Computed values

ordered In0.75Ga0.25N (C2/m) was studied in LDA (remark: doubtful), where its mh* (harmonic average over directions) equals 0.563 m0.

Within HSE06, yttrium aluminum nitride (YAl5N6) (P3m1) is found to have a theoretical lowest direct bandgap of 3.760 eV.

vanadium cobalt silicide (VCo2Si6) (P-3m1) was studied in PBEsol, where its density ρ equals 4.666 g/cm3, its mean nearest-neighbour (NN) spacing equals 2.297 Å, its cell length a equals 3.623 Å, its c equals 10.56 Å and its average distance from the V site to its 8 nearest neighbors equals 2.573 Å.

PtMn3 intermetallic (Pm-3m) was studied in PBE, where its ΔEf equals -0.05 eV atom⁻¹.

WCo3PtNi3 (P-4m2) was studied in PBEsol, where its ΔEf equals -0.05 eV atom⁻¹.

Within PBEsol, Ti2SiGe (P21/m) (+0.5% biaxial strain in the (001) plane) is found to have a first-shell Si bond distance (max.) of 2.830 Å and a relative change in the (001) interplanar spacing of -0.466 %.

Ge2CO2 (I-4m2) ((001) plane strained biaxially by -2.4%, remaining dimensions unchanged) was studied in HSE06@PBE, where its theoretical lowest direct bandgap equals 2.909 eV.

ordered Ta0.5Nb0.5O2 (P2_1/c) (+3% axial strain in the [100] direction) was studied in PBE, where its electronic density of states near the Fermi level (within about 0.4 eV) equals 0.431 states/eV per atom.